Simulation summary

Within DFT-r2SCAN, SmPtGa3 (#119) is found to have an electronic density of states near the Fermi level (within about 0.2 eV) of 0.963 states/eV per atom, a spin polarization near the Fermi level of 55.33 % and a maximum atom-resolved spin moment of 5.324 μB. Ag2CuSn (Pmn21) was studied in PBE+SOC, where its electronic density of states near the Fermi level (within about 0.2 eV) equals 0.257 states/eV per atom. Ni4MnAg3 (I4/mmm) was studied in DFT-PBE, where its electronic density of states near the Fermi level (within about 0.2 eV) equals 0.997 states/eV per atom, its spin polarization near the Fermi level equals -59.61 % and its maximum atom-resolved spin moment equals 3.667 μB. Within WC, Sc3AlB (#221) (pressure: 6 GPa) is found to have an electronic density of states near the Fermi level (within about 0.2 eV) of 1.230 states/eV per atom. Within DFT-PBE, LaPb3 (#221) (fixed LaIn3 cell) is found to have an electronic density of states near the Fermi level (within about 0.2 eV) of 0.591 states/eV per atom, a polycrystalline shear modulus in the Voigt-Reuss-Hill approximation of 28.85 GPa, a modulus of elasticity (Hill average) of 76.77 GPa, a c11 of 98.47 GPa, a c12 of 64.03 GPa and a c44 of 40.76 GPa. Within PBE+D2, CsCl-type NiAl (pressure: 8 GPa) is found to have an electronic density of states near the Fermi level (within about 0.2 eV) of 0.394 states/eV per atom and a Fermi velocity averaged over the Fermi surface of 7.580 10⁵ m/s. TaNbC2 (R-3m) was studied in DFT-PBEsol, where its electronic density of states near the Fermi level (within about 0.2 eV) equals 0.332 states/eV per atom and its Fermi velocity averaged over the Fermi surface equals 7.574 10⁵ m/s. TaTiCN (#160) was studied in SCAN, where its electronic density of states near the Fermi level (within about 0.2 eV) equals 0.313 states/eV per atom and its Fermi velocity averaged over the Fermi surface equals 7.046 10⁵ m/s. W3Ge2Si4 (#42) (-1.6% (010) biaxial strain) was studied in TPSS, where its electronic density of states near the Fermi level (within about 0.2 eV) equals 0.093 states/eV per atom. Within optB86b-vdW, SrZnTaO4 (#107) is found to have an electronic density of states near the Fermi level (within about 0.2 eV) of 0.325 states/eV per atom. HfNb2WN2 (P4mm) was studied in LAK, where its electronic density of states near the Fermi level (within about 0.2 eV) equals 0.721 states/eV per atom. WSe3 (Pm-3m) was studied in WC, where its electronic density of states near the Fermi level (within about 0.2 eV) equals 0.731 states/eV per atom. Within rSCAN, Ge (Ia-3) is found to have an electronic density of states near the Fermi level (within about 0.2 eV) of 0.165 states/eV per atom. Within DFT-PBE, fcc Ni is found to have an electronic density of states near the Fermi level (within about 0.2 eV) of 1.690 states/eV per atom, a Fermi velocity averaged over the Fermi surface of 2.854 10⁵ m/s, a spin polarization near the Fermi level of -79.84 %, a polycrystalline shear modulus in the Voigt-Reuss-Hill approximation of 95.83 GPa, a modulus of elasticity (Hill average) of 247.9 GPa and a c11 of 280.2 GPa. When Ni (Fm-3m) is measured, the shear modulus is 76 GPa (fcc), the Young's modulus is 215 GPa (purity above 98%) and the C11 is 247 GPa (fcc, 300 K). SnGe7 (#8) (+4.5% [010]/[100] shear strain) was studied in DFT-PBE, where its electronic density of states near the Fermi level (within about 0.2 eV) equals 0.048 states/eV per atom, its E_strain equals 5.230 meV/atom and its σ_shear equals 1.454 GPa. Within DFT-r2SCAN, VWN2 (#31) (+3% (001) biaxial strain) is found to have an electronic density of states near the Fermi level (within about 0.2 eV) of 0.616 states/eV per atom, an E_strain of 15.87 meV/atom and an average in-plane stress (tensile positive) of 7.905 GPa. Nb2CN (#25) was studied in BLYP, where its electronic density of states near the Fermi level (within about 0.2 eV) equals 0.580 states/eV per atom and its Fermi velocity averaged over the Fermi surface equals 3.451 10⁵ m/s. Within DFT-PBE, MnFePtNi (#47) (under uniaxial strain of +3% in the [100] direction, other dimensions fixed) is found to have an electronic density of states near the Fermi level (within about 0.2 eV) of 1.088 states/eV per atom, a spin polarization near the Fermi level of -45.14 %, a maximum atom-resolved spin moment of 3.408 μB, an E_strain of 9.021 meV/atom and a stress along the uniaxial loading direction (positive for tension) of 7.274 GPa. Within DFT-PBE, HfCSi (Fdd2) (at 1.5 GPa) is found to have an electronic density of states near the Fermi level (within about 0.2 eV) of 0.237 states/eV per atom. Ti2CN (#123) was studied in DFT-PBE, where its electronic density of states near the Fermi level (within about 0.2 eV) equals 0.321 states/eV per atom and its Fermi velocity averaged over the Fermi surface equals 5.928 10⁵ m/s. Within DFT-PBE, ZrV3C4 (#166) (fixed ZrNb3C4 cell) is found to have an electronic density of states near the Fermi level (within about 0.2 eV) of 0.637 states/eV per atom. Within optB88-vdW, 1T-TaSe2 (#164) is found to have an electronic density of states near the Fermi level (within about 0.2 eV) of 0.564 states/eV per atom, a Fermi velocity averaged over the Fermi surface of 4.772 10⁵ m/s, a polycrystalline shear modulus in the Voigt-Reuss-Hill approximation of 25.87 GPa, a modulus of elasticity (Hill average) of 63.94 GPa, a ΔE relative to 2H of 8.90 meV/atom and a Poisson's ratio ν_H in the Hill approximation of 0.236. NbN (#225) was studied in DFT (LDA), where its electronic density of states near the Fermi level (within about 0.2 eV) equals 0.465 states/eV per atom. beta′-AgCd was studied in DFT-PBEsol, where its electronic density of states near the Fermi level (within about 0.2 eV) equals 0.245 states/eV per atom, its Fermi velocity averaged over the Fermi surface equals 15.43 10⁵ m/s, its isotropically averaged Drude plasma energy equals 9.359 eV and its ρ × λ (directional average) equals 8.817 10⁻¹⁶ Ω m². Within rev-vdW-DF2, Ge2Ti2Te5 (#164) (under uniaxial strain of +2% in the [11-20] direction, other dimensions fixed) is found to have an electronic density of states near the Fermi level (within about 0.2 eV) of 0.764 states/eV per atom, an E_strain of 2.378 meV/atom and a stress along the uniaxial loading direction (positive for tension) of 1.523 GPa. Within DFT-PBEsol, FeNiB2 (P21/m) (+1.6% uniaxial strain along [001]) is found to have an electronic density of states near the Fermi level (within about 0.2 eV) of 0.465 states/eV per atom, an E_strain of 1.253 meV/atom and a stress along the uniaxial loading direction (positive for tension) of 2.434 GPa. D1a MoNi4 was studied in DFT-PBE, where its electronic density of states near the Fermi level (within about 0.2 eV) equals 1.063 states/eV per atom. Ga3Al (#139) (pressure: 8 GPa) was studied in DFT-PBEsol, where its electronic density of states near the Fermi level (within about 0.2 eV) equals 0.393 states/eV per atom and its Fermi velocity averaged over the Fermi surface equals 14.66 10⁵ m/s. Within DFT-PBE, Ta3Sb2 (#166) is found to have an electronic density of states near the Fermi level (within about 0.2 eV) of 0.601 states/eV per atom. Rb2WCl6 (#225) (pressure: 1.5 GPa) was studied in DFT-r2SCAN, where its electronic density of states near the Fermi level (within about 0.2 eV) equals 1.133 states/eV per atom. Within DFT-PBE, ZrV2IrSi4 (#6) (fixed ZrTa2IrSi4 cell) is found to have an electronic density of states near the Fermi level (within about 0.2 eV) of 0.685 states/eV per atom. Within DFT-PBEsol, BiIn3Se2Te4 (Imm2) (remark: doubtful) is found to have an electronic density of states near the Fermi level (within about 0.2 eV) of 0.551 states/eV per atom.